Calculated properties

MS-PBEl predicts that a neutral Nb-on-Mo antisite in Nb4MoSi3 (space group C2/c) (32-atom cell) has a density of states within about 0.4 eV of the Fermi energy of 0.557 states/eV per atom. r2SCAN predicts that a neutral Ca vacancy (16-fold site) in Ca3Pt7Cu2 (space group C2/m) (36-atom cell) has a density of states within about 0.4 eV of the Fermi energy of 0.496 states/eV per atom. r2SCAN gives Ag substituting for In (8-fold site) in Sr3Mg2In9 (space group C2/m) (1 in 18) a density of states within about 0.4 eV of the Fermi energy of 0.324 states/eV per atom. optB88-vdW gives a substitutional Bi impurity at the Ta site in TaSi4C5 (space group P3m1, trigonal) (substitution level 1/4) a density of states within about 0.4 eV of the Fermi energy of 0.178 states/eV per atom. HISS predicts that Ca4Sc4AlZn15 (space group R3m, rhombohedral) (remark: doubtful: the average over energy may be far from the value at the Fermi level itself, and can even change the other way) has a density of states within about 0.4 eV of the Fermi energy of 0.362 states/eV per atom. LDA predicts that Pt8Bi (space group C2/m, monoclinic) has a density of states within about 0.4 eV of the Fermi energy of 1.070 states/eV per atom. r2SCAN predicts that a substitutional Mo impurity at the Ti site in Ti3Ir2In3 (space group P-62m, hexagonal) (substitution level 1/9) has a density of states within about 0.4 eV of the Fermi energy of 0.460 states/eV per atom. r2SCAN gives a substitutional Pd impurity at the Pt site in Zr4PtGa3 (space group Pmm2, orthorhombic) (substitution level 1/4) a density of states within about 0.4 eV of the Fermi energy of 0.653 states/eV per atom.